Calculated properties

## Hg₂BaSi₂S₇ in No. 7
r²SCAN results
remark: doubtful: it includes the strain energy of another functional's geometry
formation energy: -0.82 eV per atom

## MnCdTe₂ in No. 12
GGA-PBE results
formation energy: -0.17 eV per atom